First-principles data

Compound  Space group  Theory  Remark  Ba₂RuAlO₆–Ca₂RuAlO₆ mixing energy (Fm3̄m endmembers as reference) [meV per atom]
BaCaRuAlO₆  F4̄3m  MACE-MPA-0 (machine-learned potential)  not the ground state; doubtful: the cell and its end members may not have kept one structure  17.38